Computed values

Within CCSD(T)//ωB97X-D3(BJ), the gas-phase dissociative electron attachment e⁻ + SeEt2 → SeEt + C2H5⁻ (remark: not checked against measurements) is found to have a thermochemical threshold at 0 K of 2.84 eV.

CH$_3$N(CH$_2$)NH$_2$* dissociation to CH$_3$N(CH)NH$_2$* + H* at the (111) surface of nickel was studied in harmonic transition-state theory on rev-vdW-DF2 (remark: this method missed its lab check on barriers), where its log10 k$_{fwd}$ (s⁻¹) at 200 °C equals 8.2, its log10 k$_{fwd}$ (s⁻¹) at 300 °C equals 9.0, its log10 k$_{fwd}$ (s⁻¹) at 400 °C equals 9.7 and its log10 of the reverse rate coefficient in s⁻¹ per surface site at 300 °C, for unit coverages of the reacting species equals 6.2.

Within HSE06 on r2SCAN geometries, an O atom (of a hydroxyl; neighbours Ga at 1.88 Å (which has 4 O), In at 2.14 Å (5 O); H at 1.007 Å; 1.01 Å from the defect) at interstitial H (charge +1; as a hydroxyl; nearest metals Ga at 2.4 Å, In at 2.7 Å, In at 2.7 Å, Ga at 3.0 Å and Zn at 3.3 Å) in non-crystalline In–Ga–Zn oxide with [In]:[Ga]:[Zn] = 1:3:2 (remark: such values missed their lab check; a learned potential made the glass) is found to have a C_Q(¹⁷O) of 6.02 MHz and an electric field gradient asymmetry parameter of 0.54.

Within LAK + Boltzmann transport with a constant relaxation time, beta-PdBi (r²SCAN meta-GGA geometry, axes labelled c, a, b from longest to shortest) (remark: the same calculation in r2SCAN missed its lab check on Hall coefficients for a constant mean free path) is found to have an ordinary R$_H$ at 295 K (H ∥ a, low-field limit, negative if electron-like) of 0.865 ×10⁻¹⁰ m³/C, an ordinary low-field Hall coefficient R$_H$ for B ∥ b at 295 K (negative for electrons) of 1.52 ×10⁻¹⁰ m³/C, a 295 K low-field ordinary Hall coefficient (B along c, electrons negative, holes positive) of 2.78 ×10⁻¹⁰ m³/C and a low-field ordinary Hall constant at 295 K, averaged over field directions (positive if hole-like) of 1.72 ×10⁻¹⁰ m³/C.